DFT results

Calculations on Zr(NMe2)4 adsorbed on hydroxylated bixbyite Y2O3(111), with 3.1 bridging OH per nm² (undissociated, 0.52 molecules/nm²) with r2SCAN+rVV10 yield a shortest adsorbate–surface N–Y distance of 2.47 Å, a shortest adsorbate–surface Zr–O distance of 2.26 Å, a shortest O-H···N hydrogen bond length, from surface H to acceptor N of 1.53 Å, a largest Δd(Zr-N) on adsorption of 0.203 Å, a largest Δd(C-N) on adsorption of 0.021 Å and a largest Δd(C-H) on adsorption of -0.010 Å.